Compound & Case & Method & Remark & Result \\
\hline
amorphous In-Ga-Zn-O (In:Ga:Zn = 2:3:1) & nearest metal to an H on metal at an O vacancy holding two H (charge 0) & LAK on r2SCAN geometries & such values missed their lab check, which had only other elements; a learned potential made the glass; some sites include a lasting rearrangement of the glass & size of the quadrupole coupling C_Q of ¹¹⁵In (mean over 5 sites where that is In) 233 MHz; size of the quadrupole coupling C_Q of ¹¹⁵In (lowest of 5 sites where that is In) 134 MHz; size of the quadrupole coupling C_Q of ¹¹⁵In (highest of 5 sites where that is In) 300 MHz; scatter (1σ) of the size of the quadrupole coupling C_Q of ¹¹⁵In (over 5 sites where that is In) 64 MHz \\
amorphous In-Ga-Zn oxide (In:Ga:Zn = 10:1:1) & metal with a share of the trapped electrons at interstitial H (charge -1; with two electrons trapped on metals) & LAK on r2SCAN geometries & such values missed their lab check, which had only other elements; a learned potential made the glass; most sites may ionize in a larger cell; some sites aren't minima in HSE06; most sites include a lasting rearrangement of the glass; most sites are probably less stable than at charge +1 & size of the quadrupole coupling C_Q of ¹¹⁵In (mean over the 7 sites where it's bonded to 5 O) 203 MHz \\
amorphous form of InGaZnO4 & metal with a share of the trapped electrons at interstitial H (charge -1; with two electrons trapped on metals) & r²SCAN & such values missed their lab check, which had only other elements; a learned potential made the glass; some sites may ionize in a larger cell; some sites aren't minima in HSE06; most sites include a lasting rearrangement of the glass; most sites are probably less stable than at charge +1 & size of the quadrupole coupling C_Q of ¹¹⁵In (mean over 68 sites where that is In) 269 MHz; size of the quadrupole coupling C_Q of ¹¹⁵In (lowest of 68 sites where that is In) 126 MHz; size of the quadrupole coupling C_Q of ¹¹⁵In (highest of 68 sites where that is In) 476 MHz; scatter (1σ) of the size of the quadrupole coupling C_Q of ¹¹⁵In (over 68 sites where that is In) 84 MHz; size of the quadrupole coupling C_Q of ¹¹⁵In (mean over the 19 sites where it's bonded to 3 O) 308 MHz \\
In-Ga-O in the amorphous phase (In:Ga at. ratio 2:1) & metal atom (of those within 4 Å) whose 1s level changes most at interstitial H (charge +1) & r²SCAN & such values missed their lab check, which had only other elements; a learned potential made the glass; some sites include a lasting rearrangement of the glass & size of the quadrupole coupling C_Q of ¹¹⁵In (mean over 19 sites where that is In) 215 MHz; size of the quadrupole coupling C_Q of ¹¹⁵In (lowest of 19 sites where that is In) 52 MHz; size of the quadrupole coupling C_Q of ¹¹⁵In (highest of 19 sites where that is In) 362 MHz; scatter (1σ) of the size of the quadrupole coupling C_Q of ¹¹⁵In (over 19 sites where that is In) 86 MHz; size of the quadrupole coupling C_Q of ¹¹⁵In (mean over the 5 sites where it's bonded to 5 O) 267 MHz; size of the quadrupole coupling C_Q of ¹¹⁵In (mean over the 14 sites where it's bonded to 6 O) 197 MHz \\
amorphous In-Ga-Zn-O (In:Ga:Zn = 2:1:2) & metal atom (of those within 4 Å) whose 1s level changes most at an O vacancy (charge +2) & HSE06 on r2SCAN geometries & such values missed their lab check, which had only other elements; a learned potential made the glass; some sites include a lasting rearrangement of the glass & size of the quadrupole coupling C_Q of ¹¹⁵In (mean over 15 sites where that is In) 338 MHz; size of the quadrupole coupling C_Q of ¹¹⁵In (lowest of 15 sites where that is In) 142 MHz; size of the quadrupole coupling C_Q of ¹¹⁵In (highest of 15 sites where that is In) 675 MHz; scatter (1σ) of the size of the quadrupole coupling C_Q of ¹¹⁵In (over 15 sites where that is In) 125 MHz; size of the quadrupole coupling C_Q of ¹¹⁵In (mean over the 6 sites where it's bonded to 4 O) 410 MHz; size of the quadrupole coupling C_Q of ¹¹⁵In (mean over the 6 sites where it's bonded to 5 O) 313 MHz \\
amorphous In-Ga-Zn-O (In:Ga:Zn = 1:2:1) & metal atom (of those within 4 Å) whose 1s level changes most at interstitial H (charge +1) & LAK on r2SCAN geometries & such values missed their lab check, which had only other elements; a learned potential made the glass; some sites include a lasting rearrangement of the glass & size of the quadrupole coupling C_Q of ¹¹⁵In (mean over 10 sites where that is In) 237 MHz; size of the quadrupole coupling C_Q of ¹¹⁵In (lowest of 10 sites where that is In) 147 MHz; size of the quadrupole coupling C_Q of ¹¹⁵In (highest of 10 sites where that is In) 401 MHz; scatter (1σ) of the size of the quadrupole coupling C_Q of ¹¹⁵In (over 10 sites where that is In) 74 MHz; size of the quadrupole coupling C_Q of ¹¹⁵In (mean over the 4 sites where it's bonded to 5 O) 249 MHz; size of the quadrupole coupling C_Q of ¹¹⁵In (mean over the 5 sites where it's bonded to 6 O) 238 MHz \\